Simulation summary

Within HSE06 ΔSCF on r²SCAN+rVV10 geometries, a surface Al atom (bonded to 3 O, and to C of the adsorbate; 0.7 Å above the adsorbate-free surface's top heavy atom) beside reacted SiMe3F (split into C2H6FSi (on Al and O) and CH3 (on Al)) on bare α-Al2O3(0001) (coverage 0.73 per nm²) (remark: its lab check passed, but had no case like this; other products may be lower) is found to have an Al 2p3/2 BE shift from the substrate signal of -0.59 eV.